optB88-vdW gives Si7C in P-43m an electronic density of states near the Fermi level (within about 0.4 eV) of 0.050 states/eV per atom.
GGA-PBEsol gives Hf at the Zr position in ZrN in No. 71 (+3% equibiaxial strain parallel to (110), Hf doping level 12.5%) an electronic density of states near the Fermi level (within about 0.4 eV) of 0.319 states/eV per atom.
r2SCAN+rVV10 gives neutral antisite Mo on the Nb sublattice in NbMoS₄ in No. 187 (24-atom supercell) (remark: doubtful) an electronic density of states near the Fermi level (within about 0.4 eV) of 0.282 states/eV per atom.
rSCAN gives InFeO3 in P63/mmc an electronic density of states near the Fermi level (within about 0.4 eV) of 0.228 states/eV per atom, a degree of spin polarisation around EF of 26.90 % and a largest on-site spin moment of 4.008 μ_B.
GFN1-xTB (tight binding) gives TaWMo₂Se₈ in No. 156 an electronic density of states near the Fermi level (within about 0.4 eV) of 0.272 states/eV per atom.
r²SCAN predicts that the neutral N vacancy (next to 3 Hf and 3 Zr) in Hf₃Zr₂N₅ in No. 12 (30-atom supercell) has an electronic density of states near the Fermi level (within about 0.4 eV) of 0.312 states/eV per atom.
PW91 gives HfZr₂CN₂ in No. 42 (remark: doubtful: the k-mesh, or the interpolation on it, may be too coarse) an electronic density of states near the Fermi level (within about 0.4 eV) of 0.247 states/eV per atom.
LAK predicts that a neutral B interstitial in HfNbCN in R3m (28-atom cell) has an electronic density of states near the Fermi level (within about 0.4 eV) of 0.299 states/eV per atom.
r2SCAN+D3(BJ) predicts that As at the S position (site 2 of 4) in TiMoS₄ in No. 160 (1 out of 16) has an electronic density of states near the Fermi level (within about 0.4 eV) of 0.252 states/eV per atom.
WC predicts that Pt at the Ru position in IrRu in No. 166 (1 out of 16) has an electronic density of states near the Fermi level (within about 0.4 eV) of 0.933 states/eV per atom.
GGA-PBE predicts that Li at the Pt position in MgPtO₂ in No. 166 (1 out of 7) has an electronic density of states near the Fermi level (within about 0.4 eV) of 0.697 states/eV per atom.
GGA-PBEsol predicts that neutral antisite Ga on the In sublattice in KIn₂Ga₂ in No. 139 (25-atom supercell) has an electronic density of states near the Fermi level (within about 0.4 eV) of 0.312 states/eV per atom.
LAK predicts that Mo4FeCoB4 in P4/m has an electronic density of states near the Fermi level (within about 0.4 eV) of 0.487 states/eV per atom, a degree of spin polarisation around EF of 3.33 % and a largest on-site spin moment of 2.621 μ_B.
r²SCAN predicts that Mo at the Zr position in Zr₂InN MAX phase (1 out of 16) has an electronic density of states near the Fermi level (within about 0.4 eV) of 0.412 states/eV per atom.
DFT-LDA gives Bi substituting for Te (site 3 of 3) in TaMoSTe3 in P3m1 (8.33% Bi) (remark: doubtful: the average over energy may be far from the value at the Fermi level itself, and can even change the other way) an electronic density of states near the Fermi level (within about 0.4 eV) of 0.548 states/eV per atom.
SCAN gives neutral antisite P on the As sublattice in Ta₂AsP in No. 44 (36-atom supercell) an electronic density of states near the Fermi level (within about 0.4 eV) of 0.173 states/eV per atom.
revPBE predicts that Ti₂HfCN₂ in No. 44 has an electronic density of states near the Fermi level (within about 0.4 eV) of 0.352 states/eV per atom.
GGA-PBEsol predicts that the neutral Ga vacancy (site 2 of 2) in D022-TiGa₃ in No. 139 (36-atom supercell) has an electronic density of states near the Fermi level (within about 0.4 eV) of 0.473 states/eV per atom.
GGA-PBEsol gives Br at the S position (next to 3 Nb) in NbSnS₄ in No. 164 (1 out of 16) an electronic density of states near the Fermi level (within about 0.4 eV) of 0.316 states/eV per atom.
GGA-PBEsol predicts that the neutral Ni vacancy in RuNiGe₄ in No. 166 (24-atom supercell) has an electronic density of states near the Fermi level (within about 0.4 eV) of 0.442 states/eV per atom.
GGA-PBE predicts that FeNiSn₂ in No. 191 has an electronic density of states near the Fermi level (within about 0.4 eV) of 0.693 states/eV per atom, a degree of spin polarisation around EF of -12.16 % and a largest on-site spin moment of 2.166 μ_B.
GGA-PBE predicts that Hf2CN in P4/mmm has an electronic density of states near the Fermi level (within about 0.4 eV) of 0.219 states/eV per atom.
r²SCAN gives the neutral Ge vacancy (9-fold site) in Ta₅Ge₃ in No. 69 (32-atom supercell) (remark: doubtful: the average over energy may be far from the value at the Fermi level itself, and can even change the other way) an electronic density of states near the Fermi level (within about 0.4 eV) of 0.321 states/eV per atom.
r²SCAN predicts that Ag at the Pt position in orthorhombic PtSi (Ag doping level: 25%) has an electronic density of states near the Fermi level (within about 0.4 eV) of 0.296 states/eV per atom.
r²SCAN gives TiVO₄ in No. 8 an electronic density of states near the Fermi level (within about 0.4 eV) of 0.180 states/eV per atom, a degree of spin polarisation around EF of 99.94 % and a largest on-site spin moment of 0.968 μ_B.
GGA-PBEsol gives Hf₃P₂S₃ in No. 189 an electronic density of states near the Fermi level (within about 0.4 eV) of 0.187 states/eV per atom and a highest Γ-point phonon frequency of the simulation cell of 403.0 cm^-1.
r²SCAN predicts that the WN (10-10) surface in No. 186 (7.5 Å thick film) has an electronic density of states near the Fermi level (within about 0.4 eV) of 0.528 states/eV per atom.
r²SCAN predicts that Sb substituting for Sn (next to 1 Si and 3 Sn) in Sn2Si3 in C2/m (1 in 12) has an electronic density of states near the Fermi level (within about 0.4 eV) of 0.162 states/eV per atom.
GGA-PBE predicts that HfZr₂TiSi₄ in No. 6 has an electronic density of states near the Fermi level (within about 0.4 eV) of 0.350 states/eV per atom.
GGA-PBE predicts that La₃InN in No. 123 (ε_biaxial = -1.2%, strain plane (001)) has an electronic density of states near the Fermi level (within about 0.4 eV) of 0.537 states/eV per atom.
GGA-PBE gives Au substituting for Co (site 1 of 2) in Co2NiAgAl4 in Pmmm (12.5% Au) an electronic density of states near the Fermi level (within about 0.4 eV) of 0.467 states/eV per atom, a degree of spin polarisation around EF of -7.72 %, a total spin moment ms of the cell of 3.163 μ_B and a largest on-site spin moment of 0.614 μ_B.
GGA-PBEsol predicts that Hf at the Ti position in Ti₂NbAl₉ in No. 12 (1 out of 6) has an electronic density of states near the Fermi level (within about 0.4 eV) of 0.340 states/eV per atom.